Compound  Symmetry  Theory  Result
BaCa6Mg2  P4/mmm  r²SCAN  electric field gradient (EFG) Vzz at barium nuclei 1.99 ×10²¹ V/m²; asymmetry parameter of the electric field gradient at Ba 0.00; Ba quadrupolar coupling constant CQ (absolute value) 11.4 MHz; highest ν_NQR(Ba) 5.68 MHz; electric field gradient (EFG) Vzz at magnesium nuclei -0.70 ×10²¹ V/m²; asymmetry parameter of the electric field gradient at Mg 0.00
HgMn3Cl8  R-3m  r²SCAN+U+rVV10  mean Bader effective charge QB of Hg 0.95 e; mean Bader effective charge QB of Mn 1.45 e; mean Bader effective charge QB of Cl -0.66 e